First-principles data

According to r2SCAN+rVV10 with HSE06 band edges, Br_Se in K3NbSe4 (Pnma, #62) (site 8d at 0.17 0.57 0.95) (remark: further charges may be stable) has a (0/1+) thermodynamic transition level above the valence band edge of 1.75 eV and a (0/1+) thermodynamic transition level below the conduction band edge of 0.91 eV.
According to r²SCAN, SrBr2·H2O (101) (Pnma, #62) (terminated by H over Br, O and H) has an out-of-plane displacement of outer hydrogen atoms (positive away from the slab centre) of 0.06 Å.